SrCu2SiS4 (I-42m), (100) surface, 15.3 Å film
functional: r²SCAN
EA: 3.18 eV

MgRb2HF3, (100) slab, approximately 10 Å in thickness, {100}-oriented in the parent tetragonal frame, cesium in place of the outermost rubidium
functional: HSEsol
EA: 0.69 eV

delafossite ScCuO2 (R-3m), (11-20) surface, 9.6 Å film
functional: vdW-DF3-opt2
EA: 2.41 eV

Ba3SiO(001) surface (No. 62), 14.8 Å thick layer
functional: HISS
EA: 1.29 eV

InAgP2Se6 (No. 163), two-dimensional crystal, thickness of 4 layers
functional: r2SCAN+D3(BJ)
EA: 4.57 eV

Li5CuO4 (P-1), (100) surface, 9.9 Å film
functional: HISS
EA: 2.50 eV

Ti2TeSe6 (C2/m), sheet, 2 layers
functional: LDA
EA: 5.50 eV

AuYSrSe3(010) surface (No. 11), 8.2 Å thick layer
functional: GAM
EA: 3.53 eV